BaAs [P-6m2] by r2SCAN + spin-orbit coupling => energy separation of the spin-split valence bands 14 meV, conduction-band spin splitting 0.00 meV